HSE06 gives Ca_Ba (site 2 of 2) in Ba3ZrFe2O9 (P-3m1) (sublattice concentration 1/9) (remark: doubtful: the cells may differ in a second way, such as a distortion that only some of them made, so their differences needn't come from the stated change) a calculated widest gap near the Fermi level of 1.263 eV, a calculated gap between filled and empty levels of 1.263 eV and a largest spin moment on one atom of 3.995 μB.
HSE06 predicts that the (100) surface plane of MnPdP (P4/nmm) (5.4 Å thin film) has a density of states within about 0.2 eV of the Fermi level of 0.282 states/eV per atom, a spin polarisation near the Fermi level of 76.64 % and a largest spin moment on one atom of 4.215 μB.
r²SCAN gives Sc10FeRu (P-1) a density of states within about 0.4 eV of the Fermi level of 1.066 states/eV per atom, a shear modulus (Hill average) of 36.46 GPa, a Young's modulus (Hill average) of 92.25 GPa, an energy of mixing from Sc5Fe and Sc5Ru in the C2/m structure of 2.109 meV/atom, a Poisson's ratio (Hill average) of 0.265 and a longitudinal speed of sound in a polycrystal of 5.457 km/s.
HSE06 predicts that the (100) surface plane of Ba2ScO4 (I4/mmm) (4.1 Å thin film) has a calculated band gap of 0.0 eV.
r²SCAN predicts that SnGe3Se3Te (Amm2) has a volume of 25 Å³/atom.
SG4 predicts that neutral Vac_Se (next to 2 Be) in MgBeSe2 (Cm) (48-atom cell, chemical potentials of the pure elements) has a formation energy of 3.8 eV.
r2SCAN+D3(BJ) gives VSn2NbS8 (P2/m) a density of states within about 0.4 eV of the Fermi level of 0.213 states/eV per atom, a spin polarisation near the Fermi level of 70.08 % and a largest spin moment on one atom of 1.622 μB.
GGA-PBEsol predicts that the (100) surface of orthorhombic LuFeO3 (Pnma) (8.3 Å film) has a density of states within about 0.2 eV of the Fermi level of 0.448 states/eV per atom and a spin polarisation near the Fermi level of -70.72 %.
MACE-MPA-0 (machine-learned potential) predicts that Sr2BiSbO4BrCl (Pm) has a bulk modulus of 35 GPa.
HSE06 predicts that the (11-20) surface plane of BaCaAs2 (P-6m2) (7.1 Å thin film) (remark: doubtful: the cells may differ in a second way, such as a distortion that only some of them made, so their differences needn't come from the stated change) has a calculated band gap of 0.0 eV.
LDA predicts that InAl2Ga2Sb5 (Imm2) has a mean electron effective mass of 0.04 m_e.
HSE06 gives Cl_O in Mg3ZnO4 (P-43m) (sublattice concentration 1/16) (remark: doubtful: it includes the strain energy of another functional's geometry) a substitution energy of 4.2 eV.
GGA-PBEsol predicts that LaPt (Fm-3m) has a volume of 26 Å³/atom.
HSE06 predicts that the (001) surface plane of SbVO4 (P21/c) (10.3 Å thin film) (remark: not the ground state; doubtful: it includes the strain energy of another functional's geometry) has a surface energy of 1.4 J/m2.
WC predicts that the (100) surface of RbMgBi (P4/nmm) (9.9 Å film) (remark: doubtful: it includes the strain energy of another functional's geometry) has a surface energy of 0.4 J/m2.
r²SCAN predicts that the (10-11) surface plane of LaYO3 (R-3) (9.8 Å thin film) has a surface energy of 1.4 J/m2.
vdW-DF2 gives neutral Pd_Cu in ScPdCuSn (F-43m) (32-atom supercell) a density of states within about 0.4 eV of the Fermi level of 0.406 states/eV per atom.
r²SCAN gives Au6In (P4/mmm) a lattice constant a of 4.074 Å and a lattice constant c of 8.165 Å.
TM predicts that ε-Ti2N (P42/mnm) has a density of states within about 0.4 eV of the Fermi level of 0.494 states/eV per atom.
r²SCAN gives a (010) film of Tl2Se5 (about 12 Å thick) an ionization energy of 4.8 eV.
r²SCAN gives BaHBr2 (P2/m) (remark: doubtful) a hole mass (harmonic mean over directions) of 0.980 m_e.
r²SCAN gives Be2GeSiP4 (I-4) a bulk modulus of 96 GPa.
EAM (force field) gives TaAu5 (P4/mmm) (remark: doubtful: it relaxed to a cell whose proportions differ from the given one's by over 8%; without LO-TO splitting) a highest zone-center phonon frequency of 123 cm-1.
r²SCAN gives Ag_Pd in PtPdNi3 (C2/m) (sublattice concentration 1/6) a substitution energy of 0.5 eV.